DFT results

Task: estimate the DFT-PBEsol result for Ba2SrCd6N6 (space group P-31m, trigonal).
Answer: mixing energy relative to SrCd2N2 and BaCd2N2 in the P-3m1 structure 7.178 meV per atom